DFT results

Within PBEsol, monoclinic Pd₆PtMo₂ (space group C2/m) is found to have a near-Fermi-level density of states (DOS, window half-width ≈ 0.2 eV) of 0.951 states/eV per atom.
Neutral V_{Cl} in antarcticite (CaH₁₂O₆Cl₂) (42-atom supercell) was studied in r2SCAN, where its average outward movement of the atoms coordinating the defect site equals -0.033 Å and its max. displacement of host atoms equals 0.125 Å.
monoclinic Cs₅H₄Br (space group C2/m) was studied in r2SCAN, where its unit-cell parameter a equals 15.45 Å, its cell parameter along the b axis equals 4.659 Å and its c lattice constant equals 11.52 Å.
tetragonal In₅AgMg₄ (space group P4/mmm) was studied in HSE03, where its near-Fermi-level density of states (DOS, window half-width ≈ 0.2 eV) equals 0.310 states/eV per atom.
Within PET-OMat-S (machine-learned potential), neutral V_{Cd} (site 2 of 4) in monoclinic SnCd₄S₃Te₂ (space group Cm) (pure-element reservoirs, 30-atom supercell) is found to have a ΔE_f of 0.76 eV.
rhombohedral Rh₃LiNa₂S₆ (space group R3̄) was studied in HSE06, where its formation energy from the elements equals -0.99 eV/atom.
Within PBEsol, orthorhombic Sc₂S₂Se (space group Immm) is found to have a lowest Γ-point phonon frequency excluding acoustic modes (imaginary reported as negative) of 69.59 cm^-1.
Pb_{In} in hexagonal InZrSc (space group P6₃/mmc) (site fraction 1/12) was studied in r2SCAN+SOC (remark: doubtful: the cells may differ in a second way, such as a distortion that only some of them made, so their differences needn't come from the stated change), where its near-Fermi-level density of states (DOS, window half-width ≈ 0.4 eV) equals 1.094 states/eV per atom.
Within r2SCAN, the (100) surface of Cd2Zn3SSe4 (space group C2) (18.2 Å film) is found to have an EA of 4.51 eV.
Within r2SCAN, Fr2SbAs2 (space group C2/m) is found to have an average volume per atom of 45.6 Å3/atom.
Within r2SCAN, Hf substituting for Ta in TaRu3Al2 (space group P4/mmm) (1 in 4) is found to have a near-Fermi-level density of states (DOS, window half-width ≈ 0.4 eV) of 0.421 states/eV per atom.
tetragonal InTi₃ (space group P4/mmm) was studied in HSE06, where its near-Fermi-level density of states (DOS, window half-width ≈ 0.4 eV) equals 0.731 states/eV per atom.
a (010)-oriented orthorhombic PdCrAs surface (space group Pnma) (d_slab = 3.8 Å) was studied in r2SCAN+SOC, where its near-Fermi-level density of states (DOS, window half-width ≈ 0.2 eV) equals 0.553 states/eV per atom, its largest single-site spin moment (m_max) equals 3.780 Bohr magnetons and its magnitude of the largest atomic orbital magnetic moment equals 0.013 Bohr magnetons.
rhombohedral Cu₄Co (space group R3̄m) was studied in MEAM (force field), where its lowest Γ-point phonon frequency excluding acoustic modes (imaginary reported as negative) equals 64.94 cm^-1.
Within r2SCAN, a (110)-oriented tetragonal ZnMoZrHf surface (space group P4mm) (d_slab = 9.5 Å) is found to have a ⟨d_NN⟩ of 2.789 Å, a height difference between the highest and lowest nuclei in the film of 7.234 Å and a minimum interatomic distance of 2.739 Å.
Within PBEsol, trigonal Pd₂LaBaP₂ (space group P3̄m1) is found to have a lowest Γ-point phonon frequency excluding acoustic modes (imaginary reported as negative) of 68.86 cm^-1.
Within HSE06, Zr_{Ta} in rhombohedral TaTi₃C₂N₂ (space group R3̄m) (site fraction 1/4) is found to have a near-Fermi-level density of states (DOS, window half-width ≈ 0.4 eV) of 0.288 states/eV per atom.
Within PET-OMat-S (machine-learned potential), neutral V_{S} in trigonal PtTiSTe₃ (space group P3m1) (pure-element reservoirs, 24-atom supercell) (remark: doubtful: it includes the strain energy of another functional's geometry) is found to have a ΔE_f of 2.44 eV.
Within MS-B86bl, neutral Ba_{Ca} in tetragonal Ca₄Sr₄Ba (space group I4/mmm) (pure-element reservoirs, 27-atom supercell) (remark: doubtful: it includes the strain energy of another functional's geometry) is found to have a ΔE_f of 0.19 eV.
Bi_{Lu} in M-type lutetium tantalate (space group C2/c) (site fraction 1/4) was studied in HSE06, where its unit-cell parameter a equals 6.959 Å, its cell parameter along the b axis equals 10.95 Å, its c lattice constant equals 5.037 Å, its average bond length at the dopant site (8 nearest neighbors) equals 2.422 Å and its lattice volume change on a per-atom basis equals 2.571 %.
As_{Se} in trigonal Pt₂TiS₅Se (space group P3m1) (site fraction 1/4) was studied in MACE-MPA-0+D3(BJ) (machine-learned potential), where its substitution energy E_sub equals 1.49 eV.
a (110)-oriented vacancy-ordered double perovskite rubidium hexabromopalladate surface (space group Fm3̄m) (d_slab = 3.6 Å) was studied in HSE06, where its γ_surf equals 0.11 J/m².
Neutral V_{N} in orthorhombic GaHf₃N (space group Cmcm) (pure-element reservoirs, 30-atom supercell) was studied in PBEsol, where its ΔE_f equals 4.72 eV.
Within MACE-MPA-0 (machine-learned potential), trigonal BiIn₂NiPd (space group P3m1) (remark: without LO-TO splitting) is found to have a highest optical phonon frequency at Γ of 149 cm^-1.